Computed values

With GGA-PBEsol, we obtain for GaRhV (#107) a bulk modulus of 204 GPa.
Calculations on TaLaPb2O6 (#148) with SevenNet-0 (machine-learned potential) yield a bulk modulus of 90 GPa.
Calculations on PtCo2Mn9 (#164) with GGA-PBEsol yield a bulk modulus of 300 GPa.
With r²SCAN, we obtain for CoAs2 (#14) a bulk modulus of 143 GPa.
Calculations on PbMgF6 (#225) with PET-MAD-S 1.6 (machine-learned potential) yield a bulk modulus of 79 GPa.
With SevenNet-0 (machine-learned potential), we obtain for Cu2In4Ni (#139) a bulk modulus of 88 GPa.
Calculations on Pd2PtTi (#123) with GGA-PBEsol yield a bulk modulus of 228 GPa.
With GGA-PBEsol, we obtain for ZnCa2O3 (#71) a bulk modulus of 115 GPa.